Crystal	Symmetry	System	Functional	Result
Hf2GaSb3	P-4m2	wavelength: 633, thickness: 10	r2SCAN+rVV10	CIELAB b* -5; CIE 1976 a,b chroma 6; solar absorptance of a flat surface 50 %; light transmittance τv of a layer of thickness 10 nm under daylight illumination 28 %; hyperbolic bandwidth 0.00 eV; difference in %R between polarizations (λ = 633 nm) 4 points
3R-NbSe₂	R3m	scheme: MBD-FI, parts: layers	HSE06 without dispersion (on r2SCAN+rVV10's structures)	HSE06 exfoliation energy without dispersion correction -1.7 meV/Å^2
Zr₃CuO	Cmcm	-	r2SCAN+rVV10	E_f -1.30 eV/atom
Ba2PdH4	Pnma	-	G0W0@r2SCAN	quasi-particle gap from single-shot GW 2.56 eV